clean (111) surface of iridium, band of the symmetric C-H stretch of CH3 bonded to N (5 modes per cell) at the reacting site after the step Ti(NMe2)4 → Ti(NMe2)3* + NMe2*, lateral cell size 1.0 nm² | DFT (PBEsol) (remark: the product may have lower forms) | mean internuclear distance r of the bonds taking part in the stretch 1.113 Å
OH-terminated amorphous SiO2 (4.1 OH nm⁻²), band of the Si-O stretch of OH bonded to Si (the higher in wavenumber of 2 such; 2 modes per cell) at the reacting site before the step O-H* + O-Hf(C5H5)(NMe2)2* → (O)2Hf(C5H5)(NMe2)* + HNMe2 (earlier: HfCp(NMe2)3 binds at O-H and loses NMe2 as HNMe2), lateral cell size 1.5 nm² | r2SCAN+rVV10 (remark: one small patch, and a learned potential made the glass) | mean internuclear distance r of the bonds taking part in the stretch 1.601 Å | longitudinal Cartesian force constant between the bonded atoms 30.5 eV/Å² | participation of the named motion in the band 68 %